trigonal InGaSe3 (space group P31c, trigonal)
functional: HSE06
theoretical least direct gap: 1.24 eV